Calculations on Mg3CdSe4 (space group P-43m) with LDA yield an electron effective mass m* of 0.14 m_e.